R3m phase of InGaZnO₄ with titanium impurities occupying 4% of the zinc lattice sites (4.9×10²⁰ per cm³), ordered uncharged dopants in a crystal with separate gallium and zinc layers, r2SCAN-optimized lattice of the undoped material, spin-orbit effects ignored / TASK on r2SCAN geometries (remark: the same calculation in HSE06 missed its lab check) / theoretical change in the band gap (undoped host with as many electrons in jellium) -0.027 eV / rise of the absorption edge (undoped host with as many electrons in jellium) 1.041 eV / optical effective mass (undoped host with as many electrons in jellium) 0.417 m_e / unscreened plasma energy (undoped host with as many electrons in jellium) 1.80 eV
hydrogen interstitial (H_i) in amorphous In-Ti oxide with In:Ti = 5:1 / HSE06 (relaxed in HSE06) + transition-state theory with r2SCAN prefactors (remark: a learned potential made the glass; the activation energy is too high, to judge by measurements on In-Ga-Zn oxides) / standard deviation over samples of the activation energy of the defect's diffusivity (charge +1, 100 to 400 °C) 0.18 eV
amorphous In-Ga oxide (In:Ga = 2:1), O atom (bonded to 3 In and 1 Ga; 2.79 Å from the defect) at an O vacancy holding one H (charge -1; as H on metal; the missing O was bonded to 2 In and 2 Ga; nearest metals In at 1.9 Å, Ga at 2.1 Å, In at 2.2 Å, Ga at 2.3 Å and Ga at 3.4 Å) / r2SCAN (remark: not checked against measurements; a learned potential made the glass; it may ionize in a larger cell; metals trap two of the electrons, and in HSE06 such forms are almost never as stable as charge +1; includes a lasting rearrangement of the glass; without the cell's charged background, about 0.2 eV higher per unit of positive charge; with the core hole its sign may differ) / initial-state O 1s binding-energy shift (relative to its element's mean in the defect-free film) 0.47 eV / initial-state O 1s binding-energy shift (relative to the same atom without the defect) -0.04 eV
CH2C(C)O adsorbed on Al/Ru-terminated RuAl(110) / optB88-vdW//rev-vdW-DF2 (remark: the same calculation in rev-vdW-DF2 missed its lab check) / formation energy (against CH4(g), H2O(g) and H2(g)) 3.22 eV
clean Mo(110) surface, band of the Si-Cl stretch of Cl bonded to Si (mixed with the symmetric Mo-Si stretch of Si bonded to Cl and three Mo; one mode per cell) at the reacting site before the step SiH2Cl* → SiH2* + Cl* (earlier: SiH2Cl2 dissociates at its bond to Cl), cell area 1.1 nm² / rev-vdW-DF2 / mean length of the stretching bonds 2.073 Å
Ir(C2H4)2(acac) adsorbed on Ir(111) precovered with 2.5 acac per nm², 1.61 nm² cell, acac: acetylacetonate / RPBE//rev-vdW-DF2 (remark: the same calculation in rev-vdW-DF2 missed its lab check on clean surfaces; it may split as it lands; it binds differently on the clean surface) / change in adsorption energy from the clean surface (positive if weaker) 0.20 eV
Al₂SiO₅ in non-crystalline form, reaction Al-O + HCl → Al-Cl + H-O of one molecule with one Al-O bond, for cleavage of one 1.92 Å bond selected for a low transition-state energy, where the attacked Al has 5 O neighbors and the departing O has 3 Al neighbors, with angles of 124° and 127° to the bond at that O / PBE0-D3(BJ) on r2SCAN+rVV10 geometries (remark: barely checked against measurements; a learned potential made the glass; probably about 0.2 eV too low, to judge by coupled cluster on molecules; the search is unsure in glasses with a metal) / transition-state energy (relative to the free gas and the empty glass) -0.27 eV / activation barrier (from the molecule's lowest state beside the bond) 0.34 eV
reactant complex of the gas-phase protolysis Ta((CH3)3CN)(N(CH3)2)3 + CH3OH → Ta((CH3)3CN)(N(CH3)2)2(CH3O) + HN(CH3)2, singlet state / PW6B95-D3(BJ)//ωB97X-D3(BJ) (remark: not checked against measurements) / enthalpy at 298 K relative to the separated reactants -26.7 kJ/mol
shorted capacitor of tetragonal (P4mm) PbTiO3 (001) between Ru(0001) electrodes, 11 cation planes thick, ending in TiO2, hcp Ru strained to fit the film, abrupt single-domain model / r2SCAN+rVV10 (remark: this method missed its lab check; a band edge is near the Fermi level in r2SCAN+rVV10, so carriers may spill into the film; includes any change in the interface's bonding) / effective screening length 0.009 Å
bixbyite Sc₂O₃, fluorine-on-oxygen substitution neighboring a zirconium-on-scandium substitution, charge -2, on the Sc site with 6 O at 2.08 to 2.16 Å, atom: O with 3 Sc at 2.05 to 2.21 Å and 1 Zr at 2.06 Å, 2.1 Å from the defect / HSE06 ΔSCF on r2SCAN geometries (remark: such values missed their lab check) / core-level O 1s binding-energy shift (relative to the perfect crystal) -0.36 eV
ZnInGaO4 in R3m, Pb on Ga's site, ordered model, charge +1, no free-carrier scattering, 1e20 defects/cm³, averaged over directions / r2SCAN + T-matrix and Boltzmann transport (remark: this method missed its lab check on dopants that give free carriers; the defect's scattering is probably a little low; the real, disordered material conducts heat much less well) / lattice thermal conductivity at 200 K 28.3 W/(m K) / lattice thermal conductivity at 400 K 13.5 W/(m K) / lattice thermal conductivity at 600 K 8.95 W/(m K)
aqueous oxidation of the Ge-Si bond of Ge(OH)2-Si on an edge of a ten-atom cage cut from silicon and capped with H, as on a (100) face, with Si elsewhere (a cluster model of SiGe) by H2O2, explicit solvation by 3 extra waters, 1 molar etchant, oxidation in more than one elementary step / PBE0-D3(BJ)/SMD//B3LYP-D4 (remark: this method missed its lab check; in ωB97M-V/SMD it lies below a neighboring minimum, so is no barrier from that side) / Gibbs energy of the second transition state relative to the separated reactants (Ge-Si breaks and H transfer, 25 °C) 52.1 kJ/mol
aqueous reaction in which F⁻ breaks the Ge-Ge bond of the Ge model cluster GeH₂(GeH₃)-GeH₃, direct reaction in 1 M etchant without forming an adduct, 2 extra explicit solvent waters / PBE0-D3(BJ)/SMD//B3LYP-D4 (remark: this method missed its lab check; the change with temperature is unreliable; ωB97M-V's barriers for Ge and SiGe are far above those from measured etch rates) / log10 of the Eyring rate per bond in s⁻¹ (80 °C, 1 mol/L of etchant) -10.1
free-standing SLG, one impact of a neutral 5 eV Cl atom, 0° off-normal, 0 K slab, initial line of flight 1.10 and 1.11 Å from two C atoms of the top layer, depth z positive into the slab from the outermost host atom / r2SCAN molecular dynamics (remark: one trajectory, not a mean) / depth of the projectile (at 1.3 fs) -3.27 Å / depth of the projectile (at 12.2 fs) -2.65 Å / depth of the projectile (at 24.9 fs) -1.96 Å / depth of the projectile (at 36.4 fs) -1.57 Å / depth of the projectile (at 54.5 fs) -1.58 Å / depth of the projectile (at 80.5 fs) -2.18 Å
a shorted capacitor of tetragonal (P4mm) BaTiO3 (001) between Al(001) electrodes, 17 cation planes thick, ending in BaO, fcc Al strained to fit the film, started as one domain / r2SCAN+rVV10 (remark: not checked against measurements) / lower principal strain of the electrode to fit the film (positive if tensile) -0.5 % / higher principal strain of the electrode to fit the film (positive if tensile) -0.5 %
bare C54-TiSi2(001), C atom (bonded to 3 H and F) of intact adsorbed CH3F, coverage 0.64 per nm² / PBEsol ΔSCF on r2SCAN+rVV10 geometries (remark: not checked against measurements; the thin slab distorts; the surface is metastable, as it has a lower form) / core-level C 1s binding-energy shift (relative to C bonded to 3 H and F in gaseous CH3F, after adding the adsorbate-free surface's work function) -2.40 eV
Ta_1 on Os(0001) / transition-state theory on RPBE with r2SCAN+rVV10's prefactor (remark: the same calculation in r2SCAN+rVV10 missed its lab check on barriers) / rate per path of hopping in the easiest direction (25 °C) 760 s⁻¹ / rate per path of hopping in the easiest direction (100 °C) 61000 s⁻¹ / rate per path of hopping in the easiest direction (250 °C) 9.1e+06 s⁻¹ / rate per path of hopping in the easiest direction (400 °C) 1.5e+08 s⁻¹
clean W(110) surface, band of the bend of CH bonded to two C and W (mixed with the C-C stretch of CH bonded to two C and W; the highest in wavenumber of 7 such; 3 modes per cell) at the reacting site after the step aniline → NHPh* + H* (aniline dissociates at a bond to H), cell area 1.1 nm² / r2SCAN+rVV10 (remark: such values missed their lab check in r2SCAN+rVV10; the product may have lower forms) / harmonic wavenumber (intensity-weighted mean) 1342 cm-1 / harmonic wavenumber with D in place of H 1234 cm-1
monoclinic ZrO₂, argon interstitial / r2SCAN (remark: this charge state isn't settled) / distance from the Ar atom to its nearest neighbour, Zr (charge +4) 2.56 Å
a-GaZnO (Ga:Zn = 5:1), O atom (bonded to 1 Ga and 2 Zn; 3.18 Å from the defect) at an O vacancy (charge +2; the missing O was bonded to 3 Ga; nearest metals Ga at 2.3 Å, Ga at 2.3 Å, Ga at 2.9 Å, Ga at 3.0 Å and Zn at 3.3 Å) / HSE06 on r2SCAN geometries (remark: such values missed their lab check; a learned potential made the glass; includes a lasting rearrangement of the glass; the sign means little, as η is near 1) / quadrupole coupling C_Q of ¹⁷O 5.41 MHz
F-covered monoclinic HfO₂(1̄11), 18.3 F atoms/nm², reaction Hf(THF)* + THF(g) → Hf(THF)2* at a top Hf atom (originally bonded to 6 F; already out on the surface, 6.3 Å from its lattice site), rebuilt surface structure, A_cell = 1.31 nm² / rev-vdW-DF2//r2SCAN+rVV10 (remark: not checked against measurements; a state may be metastable; the surface has many rebuilt forms, and lower ones may exist; the surface is metastable, as it has a lower form) / reaction energy of the ligand's uptake -1.48 eV
Ge(100)-(2×1), with one H on each dimer atom, Zr atom (in C9H17N2Zr; bonded to 2 N and 5 C, and to Ge of the surface) of the adsorbed product of the step Ge-H* + ZrCp(NMe2)3 → Ge-Zr(C5H5)(NMe2)2* + HNMe2, coverage 0.78 per nm² / HSE06 ΔSCF on r2SCAN+rVV10 geometries (remark: its lab check passed, but had no case like this; its calibration, in a metal, may not carry over; the product may have lower forms; less sure for a transition metal in a compound) / core-level Zr 3d5/2 binding energy (from the vacuum level of the adsorbate-free surface, calibrated to one measured line) 185.03 eV
gaseous CoCp(PF3), name: (cyclopentadienyl)(trifluorophosphine)cobalt / ωB97M-V//ωB97X-D3(BJ) / Co 3d share of the extra electron's orbital in the relaxed anion 73 % / Co 4s share of the extra electron's orbital in the relaxed anion 15 % / root-mean-square radius of the extra electron's orbital in the relaxed anion 1.3 Å
Mo diffusion along the Σ5 (001) twist GB in fcc Rh / r2SCAN (remark: this method missed its lab check) / activation energy including any defect formation (along [310]) 2.20 eV / activation energy including any defect formation (along [-130]) 2.24 eV / activation energy in the easiest direction minus the bulk's -1.73 eV / activation energy in the easiest direction minus the bulk's, plus the segregation energy -1.89 eV
wurtzite GaN in P6₃mc, calcium-on-gallium substitution neighboring a magnesium-on-gallium substitution, charge 0, spin 1, about C1 symmetry, nucleus: Ga with 4 N at 1.92 to 1.95 Å, 1.93 Å from the atom with the most spin / DD-PBE0 on HSE06 geometries (remark: the sign means little, as η is near 1) / quadrupole coupling eQVzz/h of ⁶⁹Ga -10.4 MHz
the reaction Al(CH3)BrCl* → AlBrCl* + CH3* on Al-terminated D023-ZrAl3(110) / rev-vdW-DF2 (remark: this method puts whole depositions too far uphill) / reaction energy (each species adsorbed separately) 0.30 eV
the reaction Si(CH3)3(OC(CH3)(CHC(CH3)(O)))* → Si(CH3)2(OC(CH3)(CHC(CH3)(O)))* + CH3* on Cu(111) / rev-vdW-DF2 (remark: this method missed its lab check) / activation barrier from the adsorbed reactant 1.76 eV / energy of the transition state relative to the gas-phase reactant 0.72 eV
cubic Y2O3 in Ia-3, N on O's site next to N on O's site, in its lowest form at each charge / HSE06 (remark: the supercell may bias an open shell's anisotropy; not checked against measurements) / slope of the formation energy with tensile biaxial strain in the (001) plane (charge +3, Fermi level at the valence band top, minimum over orientations) -170 meV/% / slope of the formation energy with tensile biaxial strain in the (001) plane (charge +3, Fermi level at the valence band top, maximum over orientations) -47 meV/% / slope of the formation energy with tensile strain under uniaxial stress along [110] (charge +3, Fermi level at the valence band top, minimum over orientations) -75 meV/% / slope of the formation energy with tensile strain under uniaxial stress along [110] (charge +3, Fermi level at the valence band top, maximum over orientations) 15 meV/%
short-circuited TiB₂(0001)/ZrO₂(001)/TiB₂(0001) capacitor with a polar Pca2_1 film and B-terminated electrodes, film: 8 cation layers, single domain, electrodes: AlB₂-type TiB₂ strained to film, interfaces: abrupt, polarization reference: cubic fluorite / LDA on r2SCAN+rVV10 geometries (remark: the same calculation in r2SCAN+rVV10 missed its lab check; includes any change in the interface's bonding) / change in the electron barrier on polarization switching (pointing away from the electrode minus toward it) -0.62 eV
the reaction CH3N(C)CH2CN(CH)CH3* → CH3N(C)CH2CNCH3* + CH* on Co(0001) / rev-vdW-DF2 (remark: this method missed its lab check) / activation barrier from the adsorbed reactant 0.54 eV
short-circuited IrO₂(100)/Hf₀.₅Zr₀.₅O₂(001)/IrO₂(100) capacitor with a polar Pca2_1 film and O-terminated electrodes, 8 cation planes thick, ordered alloy, rutile IrO2 strained to fit the film, abrupt single-domain model, polarization counted from cubic fluorite, with 1/2 O removed and 1/2 F added for each outermost cation at its top interface, at the bottom electrode / TASK on r2SCAN+rVV10 geometries (remark: the same calculation in r2SCAN+rVV10 missed its lab check; an electrode reconstructed; includes any change in the interface's bonding) / change in the electron barrier on polarization switching (pointing away from the electrode minus toward it) 2.24 eV
BN in F-43m, C on N's site next to a vacancy of N, charge -1, spin 1/2, about Cs symmetry, nucleus: B with 3 N at 1.53 to 1.60 Å, with the most spin / r2SCAN on HSE06 geometries (remark: in a test radical the isotropic part was over 25% off the all-electron value) / isotropic ¹¹B hyperfine coupling a 228 MHz / axial ¹¹B hyperfine coupling b (A∥ = a + 2b) 21.7 MHz